Computed values

compound; functional; interface energy [J/m²]
VNi3 on GaAs(110); r2SCAN; 0.93
AlGaN2 (10-10) covered by ScZn; r2SCAN; -0.98
InGaAs2 (001) covered by MgAu; r2SCAN; 0.72
diamond (111) covered by NiAs2; r2SCAN; 3.49
Si (110) covered by WSi2, with segregated C; r2SCAN; 1.75
RhSi on Si(110), with segregated Pt; r2SCAN; 0.82
AlN (0001) covered by Sc3RuC4; r2SCAN; 0.77
Cd2SeTe (001) covered by PdGe; r2SCAN; 0.60